{"formula": "Ti2ReN4", "sg": "P4/nmm", "xc": "PBEsol", "bulk modulus K [GPa]": 261}
{"formula": "KV4S8", "sg": "R3m", "xc": "r2SCAN", "E_form [eV atom⁻¹]": -1.17}
{"formula": "Sr2TeS", "sg": "R-3m", "xc": "r2SCAN+rVV10", "total magnetic moment per atom [μB per atom]": 0.00}
{"formula": "MgThO3", "sg": "Pnma", "case": "(121) surface", "xc": "r2SCAN", "specific surface energy [J m⁻²]": 1.29}
{"formula": "Au4Al3", "sg": "I4/mmm", "xc": "r2SCAN", "total magnetic moment per atom [μB per atom]": 0.00}
{"formula": "TaCoNi2", "sg": "I4/mmm", "xc": "r2SCAN", "bulk modulus K [GPa]": 229}
{"formula": "TaWSe4", "sg": "P3m1", "xc": "r2SCAN+D4", "bulk modulus K [GPa]": 45}
{"formula": "Ca2TaN3", "sg": "C2/c", "case": "(010) slab", "xc": "r2SCAN", "specific surface energy [J m⁻²]": 0.95}